First-principles data

crystal	space group	theory	enthalpy of formation [eV per atom]
ZrICl	C2/m, #12	r²SCAN+rVV10	-1.5